Simulation summary

At the optB88-vdW on rev-vdW-DF2 geometries level, an ordered monolayer of the thiol C2H6S (R-SH → RS* + ½ H2, R = ethyl) on pristine (111) facet of Rh (remark: not checked against measurements; a small difference, which magnifies errors) shows an incremental reaction energy per added molecule (4.02 → 4.60 nm⁻², negative if exothermic) of -1.8 eV and an incremental reaction energy per added molecule (4.60 → 5.36 nm⁻², negative if exothermic) of -1.5 eV.
At the BEEF-vdW on rev-vdW-DF2 geometries level, an ordered monolayer of the carboxylic acid C13H26O2 (R-COOH → RCOO* + ½ H2, R = dodecyl) on bare NiAl(110) (remark: not checked against measurements; a small difference, which magnifies errors) shows an incremental reaction energy per added molecule (3.46 → 4.33 nm⁻², negative if exothermic) of -2.3 eV.